First-principles data

[PET-MAD-S 1.6 (machine-learned potential)] ordered Hf₀.₅Ti₀.₅Si in Pmn2₁, #31: volume = 15.9 A^3/atom
[BLYP] AgNiY₂ in Amm2, #38, cell parameters taken from Y₂PtAg: N(E) within ~0.2 eV of EF = 0.745 states/eV per atom, avg. Fermi velocity vF = 3.919 10⁵ m/s
[r²SCAN] Al₂MnS₂Se₂ in P1, #1: volume = 23.5 A^3/atom
[r2SCAN+D3(BJ)] RbNaMgO2 in C2/c, +3% biaxial strain in the (001) plane, other dimensions held: lowest zone-center optical phonon frequency (negative if imaginary) = 54.34 cm^-1, one-third of the trace of the high-frequency dielectric tensor = 2.827, polarization-averaged long-wavelength refractive index = 1.681